DFT results

| compound | symmetry | method | shear modulus [GPa] | Young's modulus [GPa] |
|---|---|---|---|---|
| triclinic MgV₄O₁₀ | P-1 | r2SCAN+U | 51 | 125 |
| orthorhombic SmTaN₂ | Pnma | r2SCAN meta-GGA | 140 | 348 |
| cubic Tl₃VSe₄ | I-43m | r2SCAN+rVV10 | 9 | 24 |
| cubic TmRu | Pm-3m | r2SCAN meta-GGA | 54 | 143 |
| orthorhombic YTa₂N₄ | Cmcm | r2SCAN meta-GGA | 165 | 410 |
| tetragonal LiGaPo₂ | I-42d | r2SCAN+rVV10 | 11 | 28 |
| monoclinic Li₄PbMnO₆ | C2/c | r2SCAN+U | 47 | 121 |
| orthorhombic Sc₂Ir₃Ga₉ | Cmcm | r2SCAN meta-GGA | 72 | 186 |
| orthorhombic Zr₂TaC₃ | Immm | r2SCAN meta-GGA | 201 | 482 |
| monoclinic InGa₂As₃ | Cc | r2SCAN+rVV10 | 40 | 100 |
| triclinic SrMgFe(PO₄)₂ | P-1 | r2SCAN+U | 41 | 108 |
| monoclinic GeCl₄ | P2₁/c | r2SCAN+rVV10 | 5 | 13 |
| ZrSn2 | Fddd | r2SCAN+rVV10 | 64 | 157 |
| perovskite TmRhO₃ | - | r2SCAN+rVV10 | 82 | 218 |
| monoclinic In₂ZrSe₃ | P2₁/m | r2SCAN+rVV10 | 12 | 30 |
| cubic La₂Sn₂O₇ | Fd-3m | r2SCAN meta-GGA | 86 | 221 |
| hexagonal Ti₂GaN | P6₃/mmc | r2SCAN meta-GGA | 120 | 292 |
| hexagonal Zr₉W₄Fe | P6₃/mmc | r2SCAN meta-GGA | 42 | 113 |
| orthorhombic Hg₅O₄Br₂ | Ibam | r2SCAN meta-GGA | 14 | 39 |
| hexagonal CaAu₂Zn₃ | P6/mmm | r2SCAN meta-GGA | 36 | 95 |
| Y4Ga2O | Cmce | r2SCAN meta-GGA | 46 | 116 |
| orthorhombic Sc₅Cu₂In₄ | Pbam | r2SCAN meta-GGA | 44 | 111 |
| kesterite-type Cu₂ZnGeTe₄ | - | r2SCAN meta-GGA | 27 | 69 |
| Ag2GaBO4 | I-4 | r2SCAN+rVV10 | 31 | 86 |